Computed values

Task: estimate the ωB97X-D3(BJ) result for gaseous GaMe(tBu)⁻ (singlet, anion of: (tert-butyl)(methyl)gallium).
Answer: distance from the Ga centre to the nearest ligand C atom 2.093 angstrom, longest Ga–C distance from the central atom to a ligand 2.128 angstrom and bond angle ∠(C–Ga–C) 98 deg

Q: What does PBE0-D3(BJ) give for gaseous GaMe2(OMe)?
A: The shortest Ga-C distance, centre to ligand is 1.943 angstrom, the longest Ga-C bond length, centre to ligand is 1.953 angstrom, the Ga-O internuclear separation (center-ligand) is 1.790 angstrom, the IAO charge on the central Ga is 1.04 e and the q(Ga) of the central atom from Bader analysis is 1.47 e.

Task: estimate the ωB97X-D3(BJ) result for gaseous Ga(C5Me5)Me2 (name: dimethyl(pentamethylcyclopentadienyl)gallium).
Answer: distance from the Ga centre to the nearest ligand C atom 1.966 angstrom, longest Ga–C distance from the central atom to a ligand 3.033 angstrom, bond angle ∠(C–Ga–C) 123 deg, smallest C-Ga-C5Me5 angle 97 degrees and largest C-Ga-C5Me5 angle 140 degrees

Q: What does ωB97X-D3(BJ) give for gaseous GaMe2(hfac)⁺ (doublet, cation of: (hexafluoroacetylacetonato)dimethylgallium)?
A: The distance from the Ga centre to the nearest ligand C atom is 1.934 angstrom, the longest Ga–C distance from the central atom to a ligand is 2.263 angstrom, the center–ligand internuclear distance R(Ga–O) is 1.876 angstrom, the bond angle ∠(C–Ga–C) is 105 deg, the narrowest C–Ga–O angle is 99 deg and the maximum C–Ga–O valence angle is 127 deg.